{"formula": "AlC2InNb4", "sg": "P-6m2, hexagonal", "xc": "DFT-LDA", "formation energy [eV/atom]": -0.55}
{"formula": "In2Sb4O8BrCl", "sg": "I4/mmm", "xc": "AM05", "formation energy [eV/atom]": -1.40}
{"formula": "YPdCd", "sg": "P-62m", "xc": "DFT (PBEsol)", "formation energy [eV/atom]": -0.70}
{"formula": "LaAuSnS3", "sg": "Cmcm", "xc": "DFT (PBEsol)", "formation energy [eV/atom]": -1.03}
{"formula": "Co7Rh", "sg": "I4/mmm, tetragonal", "xc": "DFT (PBEsol)", "remark": "doubtful: it relaxed to a cell whose proportions differ from the given one's by over 8%", "formation energy [eV/atom]": 0.14}
{"formula": "AuCu5P", "sg": "P4/mmm", "xc": "DFT (PBEsol)", "formation energy [eV/atom]": -0.04}
{"formula": "AgCu3", "sg": "Pmm2, orthorhombic", "xc": "WC", "formation energy [eV/atom]": 0.12}
{"formula": "La3In2Ga", "sg": "P-3m1", "xc": "DFT (PBEsol)", "formation energy [eV/atom]": -0.53}
{"formula": "H6NaPbRh", "sg": "F-43m, cubic", "xc": "MACE-MPA-0 (machine-learned potential)", "formation energy [eV/atom]": -0.16}
{"formula": "C2H16Ga9N", "sg": "P21", "xc": "r²SCAN+D3(BJ)", "formation energy [eV/atom]": 0.14}
{"formula": "CrIrMnNi", "sg": "Pmmm, orthorhombic", "xc": "r2SCAN meta-GGA", "remark": "not the ground state; doubtful", "formation energy [eV/atom]": 0.12}
{"formula": "NiCu6Zn", "sg": "P4/mmm", "xc": "optPBE-vdW", "formation energy [eV/atom]": -0.03}
{"formula": "NbTa2W5", "sg": "Amm2, orthorhombic", "xc": "r2SCAN meta-GGA", "formation energy [eV/atom]": -0.09}
{"formula": "C2LaRu", "sg": "P41, tetragonal", "xc": "optPBE-vdW", "remark": "doubtful: it includes the strain energy of another functional's geometry", "formation energy [eV/atom]": -0.27}
{"formula": "AgNi4SbSn2", "sg": "I4/mmm, tetragonal", "xc": "HSE06 hybrid DFT", "formation energy [eV/atom]": 0.15}
{"formula": "Al2N2Ti3V", "sg": "P-6m2, hexagonal", "xc": "HSE06 hybrid DFT", "remark": "doubtful: it includes the strain energy of another functional's geometry", "formation energy [eV/atom]": -1.18}